r2SCAN+D3(BJ) run on chalcopyrite Ga₀.₅Al₀.₅P finished: mean atomic volume = 20.2 Å^3/atom
r2SCAN+D3(BJ) run on ZrS2 [P21/c] finished: mean atomic volume = 20.3 Å^3/atom
DFT-LDA run on Al₂CuCo [#65], (010) face, 14.0 Å film finished: E_vac − EF = 4.75 eV
BLYP run on VNb₄TaN₆ [#174] finished: mean atomic volume = 11.7 Å^3/atom
DFT-LDA run on SnO₂ [#154], (0001) face, 8.3 Å film finished: electron affinity = 5.83 eV; vs expt.: SnO2 (P42/mnm): electron affinity = 4.8 eV
PET-OMAD-S (machine-learned potential) run on zinc blende ZnS, (110) face, 9.5 Å film finished: surface formation energy = 0.51 J/m2
DFT (PBEsol) run on SnGe2Se3 [P3m1], (11-20) surface, 6.0 Å film finished: theoretical lowest direct band-gap energy E_dir = 0.718 eV
PW91 run on rock salt LaP, (110) face, 12.7 Å film (remark: doubtful: it includes the strain energy of another functional's geometry) finished: surface formation energy = 1.17 J/m2